[r²SCAN+rVV10] NbKTe2(0001) slab (space group P63/mmc, no. 194) (remark: may be polar): surface energy = 0.89 J/m²
[DFT-r2SCAN] Ta3BiO9(1 0 -2) slab (space group P21/m, no. 11): surface energy = 0.74 J/m²
[DFT-r2SCAN] Cu3AgO4(11-20) slab (space group P-6m2, no. 187): surface energy = 1.03 J/m²
[r²SCAN+rVV10] ScCuS2(11-20) slab (space group P3m1, no. 156): surface energy = 0.90 J/m²